First-principles data

compound, symmetry, case, method, Voronoi spin population of the atom [electrons], local p-channel spin population (PAW-sphere projection) [electrons], d contribution to the site's PAW-sphere spin magnetisation [electrons]
monoclinic HfO2, "P2_1/c, No. 14", "Ta_Hf–Sc_Hf, charge +1, spin 1/2, about C1 symmetry, nucleus: Hf with 7 O at 2.04 to 2.24 Å, 2.24 Å from the atom with the most spin", HSE06, -0.011, -0.001, -0.011